Calculated properties

Crystal	Case	Theory	Remark	ΔE_rxn (species adsorbed separately) [eV]
reaction Ru(PhEt)(chd)* + O* → Ru(cyclo[C(CHCH3)CHCHCHCHCH])(chd)* + OH* on Ru(10-11)	PhEt: ethylbenzene, chd: 1,3-cyclohexadiene	rev-vdW-DF2	this method puts whole depositions too far uphill	-2.88
H-transfer step from adsorbed CH₂CHCH(CH₂)O to the Mo(110) surface, CH₂CHCH(CH₂)O* → CH₂CH(O)CHCH* + H*	-	RPBE//rev-vdW-DF2	not checked against measurements	-0.59